Simulation summary

* NbMoS2Se2 in P-6m2, chlorine substituting for selenium, 25% Cl: PBE+D3(BJ) unit-cell parameter a 3.274 Å, cell parameter along the c axis 12.19 Å, doped-site bond distance d_avg, averaged over the 3 nearest neighbours 2.542 Å, atomic volume change ΔΩ/Ω_0 -1.152 %
* ZnFe2O4 (zinc iron oxide) in I4_1/amd, neutral iron-on-zinc antisite, 28-atom cell, from the pure elements: optB88-vdW E_form 0.42 eV
* ordered In0.5Ga0.5S, two-dimensional structure: r²SCAN (remark: doubtful: it includes the strain energy of another functional's geometry) mixing energy relative to isostructural GaS and InS sheets 13.27 meV atom⁻¹
* In2GaAlO6 (indium gallium aluminum oxide) in P-6m2, silicon substituting for indium, 1 in 6: GGA-PBE unit-cell parameter a 3.282 Å, cell parameter along the c axis 12.12 Å, doped-site bond distance d_avg, averaged over the 6 nearest neighbours 1.868 Å, atomic volume change ΔΩ/Ω_0 -2.832 %